compound; symmetry; functional; remark; excess enthalpy over a mechanical mixture of I4/mmm W3S2 and I4/mmm W3Se2 [meV/atom]
W3SeS; Cmcm; optB88-vdW; doubtful: it includes the strain energy of another functional's geometry; 6.219